DFT results

- Au3Ge (Pmmn): SCAN reflectivity at 589 nm 67.09 %, imaginary part of the refractive index at 589 nm 4.463, index of refraction n for 193 nm light 1.359, imaginary part of the refractive index at 193 nm 1.877